DFT results

Crystal; Space group; Method; Remark; Absorption threshold for vertical transitions at α = 1 μm⁻¹ [eV]; Computed absorption onset relative to the band gap [eV]; Absorption threshold for vertical transitions at α = 10 μm⁻¹ [eV]; Direct absorption coefficient at 589 nm [per μm]; η_max of an ideal 0.5 μm thick solar cell (direct transitions only) [%]
monoclinic K₅TlCl₆; C2/m; r2SCAN+rVV10 shifted to the HSE06 gap; -; 5.53; 0.02; 5.76; 0.00; 0.0
BiGaAl2S6; C2/c; r2SCAN+rVV10 shifted to the HSE06 gap; -; 3.12; 0.19; 3.45; 0.00; 3.1
orthorhombic GeO₂; Pbcn; r2SCAN shifted to the HSE06 gap; -; 4.31; 0.30; 5.84; 0.00; 0.0
monoclinic Tl₃TcF₇; Cm; r2SCAN+rVV10 shifted to the HSE06 gap; -; 3.93; 0.08; 4.88; 0.00; 0.1
monoclinic LuMnF₅; C2/c; r2SCAN+U shifted to the HSE06 gap; -; 6.83; 1.43; 8.66; 0.00; 0.0
trigonal Rb₃SrPb₂F₉; P3̄m1; r2SCAN shifted to the HSE06 gap; -; 4.97; 0.05; 5.37; 0.00; 0.0
orthorhombic CsTl₂Sn₂Cl₇; Imm2; r2SCAN+rVV10 shifted to the HSE06 gap; -; 2.79; 0.00; 3.04; 0.00; 7.1
tetragonal Na₂PmYF₈; I4̄m2; r2SCAN shifted to the HSE06 gap; 4f levels left out; 9.57; 0.39; 9.93; 0.00; 0.0
BiTaO4; C2/c; r2SCAN shifted to the HSE06 gap with spin–orbit coupling; -; 3.37; 0.24; 3.56; 0.00; 1.7
triclinic KAu(IO₃)₄; P1; r2SCAN shifted to the HSE06 gap; -; 3.64; 0.05; 3.79; 0.00; 0.7
orthorhombic Y₂SiO₄Se; Pbcm; r2SCAN shifted to the HSE06 gap; -; 3.74; 0.13; 3.86; 0.00; 0.5
orthorhombic LaYbO₃; Pnma; r2SCAN shifted to the HSE06 gap; -; 5.18; 0.19; 5.29; 0.00; 0.0
In2SnBr6; R3; r2SCAN+rVV10 shifted to the HSE06 gap; -; 3.23; 0.53; 4.00; 0.00; 2.0
trigonal CsNaTiBr₆; P312; r2SCAN+rVV10 shifted to the HSE06 gap; -; 2.97; 0.02; 3.06; 0.00; 4.9
trigonal TlCaCeBr₆; P3̄1c; r2SCAN+U shifted to the HSE06 gap; -; 5.77; 1.25; 7.00; 0.00; 0.0
hexagonal K₂PtO₃; P6₃/mcm; r2SCAN shifted to the HSE06 gap; -; 4.08; 0.37; 4.71; 0.00; 0.0
orthorhombic Na₂DyWO₄(PO₄); Ibca; r2SCAN shifted to the HSE06 gap; 4f levels left out; 6.51; 0.05; 6.76; 0.00; 0.0
Tl2PaBr4Cl2; C2/m; r2SCAN+rVV10 shifted to the HSE06 gap; -; 3.82; 1.06; 5.78; 0.00; 1.7
triclinic C₁₇H₁₅BrN₂O₃; P1̄; r2SCAN+rVV10 shifted to the HSE06 gap; -; 4.63; 0.07; 4.72; 0.00; 0.0
RbNa2PmI6; R3; r2SCAN+rVV10 shifted to the HSE06 gap; 4f levels left out; 4.40; 0.03; 4.42; 0.00; 0.0
hexagonal Ca(SH)Br; P6₃mc; r2SCAN+rVV10 shifted to the HSE06 gap; -; 5.42; 0.08; 5.72; 0.00; 0.0
trigonal TlPbFeF₆; P3; r2SCAN+U shifted to the HSE06 gap; -; 3.87; 0.09; 4.86; 0.00; 0.1
rhombohedral K₂BaP₂O₇; R32; r2SCAN shifted to the HSE06 gap; -; 7.32; 1.08; 8.13; 0.00; 0.0
monoclinic Si₃PH₉; P2₁/c; r2SCAN+rVV10 shifted to the HSE06 gap; -; 5.21; 0.12; 5.33; 0.00; 0.0